DD-r2SCAN predicts that a N atom occupying an O lattice site in bixbyite Sc2O3 (total magnetic moment 1 μB for q = +4 and 2 μB for q = +3, metastable configuration at q = +3) (remark: it has rearranged away from the named sites; one charge is never the lowest (negative U)) has a generalized coordinate change ΔQ, charge states +4/+3 of 2.23 amu^½ Å and a largest atomic displacement between the +4 and +3 charge states of 0.17 Å.
HSE06 hybrid DFT predicts that V_O near the SiO2/Ge(001) interface (within a-SiO2, 2.8 Å beyond interface 2, first shell of 2 Si) (remark: one site in one model; one charge is only metastable; this method missed its lab check; includes rebonding) has an offset ΔQ of the potential energy minima in the configuration coordinate diagram, +1/0 of 14.9 amu^½ Å.
HSE06 hybrid DFT predicts that V_O near the interfaces of a ZrO2/SiO2 bilayer on Si(001) (2.3 Å on the a-SiO2 side of interface 3, the second one between SiO2 and ZrO2, site bonded to 2 Si atoms) (remark: one site in one model; a metastable level; includes a wider rearrangement of the stack; not converged with the cell's size; this method missed its lab check; includes rebonding) has an offset ΔQ of the potential energy minima in the configuration coordinate diagram, +2/+1 of 14.5 amu^½ Å.
HSE06 hybrid DFT gives a B antisite on the N site in zinc-blende BN (N↑ − N↓ equivalent to 0 μB at q = +4 and 1 μB at q = +3) (remark: one charge is never the lowest (negative U); an unsure charge correction) a generalized coordinate change ΔQ, charge states +4/+3 of 1.89 amu^½ Å and a largest atomic displacement between the +4 and +3 charge states of 0.37 Å.
HISS gives Mg on Al's site next to interstitial H in α-Al2O3 (R-3c) (net spin 0 μB at charge 0 and 1 μB at charge -1, in a metastable form at charge 0) (remark: one charge is never the lowest (negative U)) a generalized coordinate change ΔQ, charge states 0/-1 of 2.23 amu^½ Å and a largest atomic displacement between the 0 and -1 charge states of 1.03 Å.
r2SCAN meta-GGA predicts that the Ti–H complex (Ti_Si–H_i) in β-Si3N4 (total magnetic moment 1 μB for q = 0 and 0 μB for q = -1, metastable configuration at q = -1) has a generalized coordinate change ΔQ, charge states 0/-1 of 2.11 amu^½ Å and a largest atomic displacement between the 0 and -1 charge states of 0.16 Å.
HSE06 hybrid DFT gives interstitial O near the interface of Hf0.5Zr0.5O2/SiO2 on Si(001) (1.5 Å into the amorphous SiO2 from interface 3, the second interface of SiO2 with Hf0.5Zr0.5O2, bonded to 1 O + 1 Si at charge 0, bonded to 2 Si at charge -2) (remark: one site in one model; one charge is only metastable; not converged with the cell's size; this method missed its lab check; includes rebonding) an offset ΔQ of the potential energy minima in the configuration coordinate diagram, 0/-1 of 7.1 amu^½ Å.
HISS predicts that Se on Zn's site in zinc-blende ZnSe (F-43m) (net spin 1 μB at charge +1 and 0 μB at charge 0) has a generalized coordinate change ΔQ, charge states +1/0 of 4.11 amu^½ Å and a largest atomic displacement between the +1 and 0 charge states of 0.34 Å.
HISS gives an Al interstitial in AlN (total magnetic moment 1 μB for q = 0 and 0 μB for q = -1, metastable configuration at q = -1) a generalized coordinate change ΔQ, charge states 0/-1 of 1.71 amu^½ Å and a largest atomic displacement between the 0 and -1 charge states of 0.14 Å.
HISS gives a Cd atom occupying a Sn lattice site in rutile SnO2 (P42/mnm, No. 136) (total magnetic moment 3 μB for q = +1 and 2 μB for q = 0, metastable configuration at q = 0) a generalized coordinate change ΔQ, charge states +1/0 of 1.28 amu^½ Å and a largest atomic displacement between the +1 and 0 charge states of 0.08 Å.
DD-r2SCAN predicts that the Mg–vacancy complex (Mg_Zn–V_O) in ZnO (N↑ − N↓ equivalent to 1 μB at q = +1 and 0 μB at q = 0) (remark: one charge is never the lowest (negative U); the pair isn't bound at some charges) has a generalized coordinate change ΔQ, charge states +1/0 of 5.59 amu^½ Å and a largest atomic displacement between the +1 and 0 charge states of 0.51 Å.
DD-r2SCAN predicts that a Hf atom occupying a Ga lattice site in GaP (N↑ − N↓ equivalent to 1 μB at q = 0 and 2 μB at q = -1) has a generalized coordinate change ΔQ, charge states 0/-1 of 1.05 amu^½ Å and a largest atomic displacement between the 0 and -1 charge states of 0.04 Å.
HSE06 hybrid DFT gives Ti on Ga's site next to interstitial H in β-Ga2O3 (C2/m) (on the Ga site with 6 O neighbours at a mean 2.00 Å, net spin 0 μB at charge +2 and 1 μB at charge +1, in a metastable form at charge +1) (remark: the pair isn't bound at some charges) a generalized coordinate change ΔQ, charge states +2/+1 of 1.54 amu^½ Å and a largest atomic displacement between the +2 and +1 charge states of 0.12 Å.
HSE06 hybrid DFT predicts that an O vacancy near the interface of HfO2/SiO2 on Si(001) (model 2) (4.6 Å into amorphous HfO2 from interface 3 (the second SiO2/HfO2 interface), site bonded to 3 Hf) (remark: one site in one model; one charge is only metastable; the glass itself may hold the carrier; a lower structure may be missing; this method missed its lab check; includes rebonding) has an offset ΔQ of the potential energy minima in the configuration coordinate diagram, +2/0 of 26.0 amu^½ Å.
DD-r2SCAN gives Fe on Ti's site in anatase TiO2 (I41/amd) (net spin 3 μB at charge +1 and 4 μB at charge 0) (remark: the same atoms are lower as another defect) a generalized coordinate change ΔQ, charge states +1/0 of 1.42 amu^½ Å and a largest atomic displacement between the +1 and 0 charge states of 0.11 Å.
DD-r2SCAN gives an Ir atom occupying a Zr lattice site in monoclinic ZrO2 (N↑ − N↓ equivalent to 3 μB at q = +2 and 2 μB at q = +1) (remark: the spin is unsure) a generalized coordinate change ΔQ, charge states +2/+1 of 1.67 amu^½ Å and a largest atomic displacement between the +2 and +1 charge states of 0.16 Å.
HSE06+D3(BJ) gives the oxygen interstitial (O_i) in the vicinity of the monolayer MoS2/a-HfO2 interface (0.4 Å into the monolayer MoS2 from interface 1, bonded to 3 Hf at charge +1, bonded to 3 Hf at charge -2) (remark: one site in one model; one charge is only metastable; includes a wider rearrangement of the stack; the defect moves or rebonds away from this site; not converged with the cell's size; its depth differs with its charge; this method missed its lab check; includes rebonding) an offset ΔQ of the potential energy minima in the configuration coordinate diagram, 0/-1 of 15.3 amu^½ Å.
DD-r2SCAN gives a F interstitial in fluorite CaF2 (N↑ − N↓ equivalent to 1 μB at q = 0 and 0 μB at q = -1) a generalized coordinate change ΔQ, charge states 0/-1 of 3.22 amu^½ Å and a largest atomic displacement between the 0 and -1 charge states of 0.25 Å.
DD-r2SCAN predicts that an As monovacancy in zinc-blende BAs (N↑ − N↓ equivalent to 1 μB at q = 0 and 0 μB at q = -1) (remark: the same atoms are lower as another defect; the spin is unsure; may be a broken-symmetry spin state) has a generalized coordinate change ΔQ, charge states 0/-1 of 0.81 amu^½ Å and a largest atomic displacement between the 0 and -1 charge states of 0.05 Å.
HSE06 hybrid DFT gives O interstitial near the amorphous Al2O3/amorphous InGaZn4O7 interface (0.1 Å from interface 1 in a-Al2O3, bonded to 2 O for q = +2 and to 2 Al + 3 Zn for q = -2) (remark: one site in one model; a metastable level; the glass itself may hold the carrier; its depth differs with its charge; this method missed its lab check; includes rebonding) an offset ΔQ of the potential energy minima in the configuration coordinate diagram, +2/+1 of 18.0 amu^½ Å.
DD-r2SCAN gives the H–O complex (H_i–O_i) in m-HfO2 (total magnetic moment 1 μB for q = +2 and 0 μB for q = +1, metastable configuration at q = +1) (remark: the pair isn't bound at some charges; one charge is only metastable) a generalized coordinate change ΔQ, charge states +2/+1 of 6.27 amu^½ Å and a largest atomic displacement between the +2 and +1 charge states of 0.85 Å.
HSE06 hybrid DFT predicts that N on O's site near the interface of Al2O3 on Al0.25Ga0.75N(0001) (1.7 Å into the amorphous Al2O3 from interface 2, the N face, (000-1), of Al0.25Ga0.75N against Al2O3, at a site bonded to 3 Al) (remark: one site in one model; includes a wider rearrangement of the stack; not converged with the cell's size; this method missed its lab check; includes rebonding) has an offset ΔQ of the potential energy minima in the configuration coordinate diagram, +2/0 of 12.1 amu^½ Å.
HSE06 hybrid DFT gives the F–Li complex (F_O–Li_Zn) in InGaZnO4 (P2/m, No. 10) (with an ordered cation distribution, O site with local environment 3 In + 1 Zn, mean neighbour distance 2.12 Å, net spin moment 1 μB when the charge is +1 and 0 μB when it is 0, in a metastable geometry when it is +1) a generalized coordinate change ΔQ, charge states +1/0 of 2.69 amu^½ Å and a largest atomic displacement between the +1 and 0 charge states of 0.14 Å.
HSE06 hybrid DFT predicts that O interstitial near the Si(111) interface with SiO2 (within amorphous SiO2, 5.6 Å off interface 2, attached to 2 Si in charge state q = 0, to 2 Si in charge state q = -2) (remark: one site in one model; one charge is only metastable; the defect moves or rebonds away from this site; its depth differs with its charge; this method missed its lab check; includes rebonding) has an offset ΔQ of the potential energy minima in the configuration coordinate diagram, -1/-2 of 15.7 amu^½ Å.
DD-r2SCAN predicts that a Be atom occupying a Si lattice site in beta-SiC (N↑ − N↓ equivalent to 2 μB at q = 0 and 1 μB at q = -1) (remark: the spin is unsure) has a generalized coordinate change ΔQ, charge states 0/-1 of 1.05 amu^½ Å and a largest atomic displacement between the 0 and -1 charge states of 0.23 Å.
HSE06 hybrid DFT gives N replacing O near the interface of an amorphous Al2O3 layer on amorphous InGaZnO4 (at a depth of 0.4 Å in amorphous Al2O3 from interface 2, with 2 Al and 2 In nearest neighbors) (remark: one site in one model; includes a wider rearrangement of the stack; an unsure charge correction; this method missed its lab check; includes rebonding) an offset ΔQ of the potential energy minima in the configuration coordinate diagram, +4/+2 of 14.1 amu^½ Å.
HSE06 hybrid DFT gives V_Ga near the interface of SiO2 with the (1-100) face of GaN (distance from interface 2 into GaN = 4.3 Å, 4 bonds to N) (remark: one site in one model; the defect moves or rebonds away from this site; not converged with the cell's size; this method missed its lab check; includes rebonding) an offset ΔQ of the potential energy minima in the configuration coordinate diagram, +3/0 of 14.7 amu^½ Å.
HSE06 hybrid DFT predicts that an O vacancy near the interface of SiO2 on Si0.75Ge0.25(110) strained to Si (within a-SiO2, 4.3 Å beyond interface 1, first shell of 2 Si) (remark: one site in one model; one charge is only metastable; this method missed its lab check; includes rebonding) has an offset ΔQ of the potential energy minima in the configuration coordinate diagram, +1/0 of 13.8 amu^½ Å.
HISS gives an Al monovacancy in AlAs (N↑ − N↓ equivalent to 1 μB at q = -2 and 0 μB at q = -3) a generalized coordinate change ΔQ, charge states -2/-3 of 3.46 amu^½ Å and a largest atomic displacement between the -2 and -3 charge states of 0.31 Å.
HISS predicts that the B–P complex (B_Si–P_Si) in alpha-quartz SiO2 (P3221, No. 154) (total magnetic moment 1 μB for q = +1 and 0 μB for q = 0, metastable configuration at q = 0) has a generalized coordinate change ΔQ, charge states +1/0 of 2.19 amu^½ Å and a largest atomic displacement between the +1 and 0 charge states of 0.24 Å.
HSE06 hybrid DFT gives Ga replacing Hf near the interface of an amorphous HfO2 layer on amorphous In3GaZn2O8 (within a-HfO2, 5.8 Å beyond interface 1, first shell of 6 O) (remark: one site in one model; a metastable level; involves a charge at which the stack's own anions bond to each other; this method missed its lab check; includes rebonding) an offset ΔQ of the potential energy minima in the configuration coordinate diagram, +1/0 of 7.0 amu^½ Å.
HSE06 hybrid DFT predicts that a Ga vacancy near the interface of pseudomorphic Al0.25Ga0.75N on GaN(0001) (4.2 Å into the Al0.25Ga0.75N from interface 1, the Ga face, (0001), of GaN against Al0.25Ga0.75N, at a site bonded to 4 N) (remark: one site in one model; the defect moves or rebonds away from this site; not converged with the cell's size; this method missed its lab check; includes rebonding) has an offset ΔQ of the potential energy minima in the configuration coordinate diagram, +3/0 of 11.6 amu^½ Å.